Calculations on the Al(Ga)-F(i) associate in ZnGaInO4 (P2/m) (Ga and Zn ordered in rows, charge 0, spin 1/2, about C1 symmetry, nucleus: Al with 1 F at 1.78 Å and 5 O at 1.83 to 2.07 Å, part of the defect, 2.07 Å from the atom with the most spin) with DD-PBE0 on HSE06 geometries (remark: the isotropic part lacks core polarization) yield an a_iso(²⁷Al) of -10.1 MHz and a b(²⁷Al) = (A∥ − A_iso)/2 of 1.23 MHz.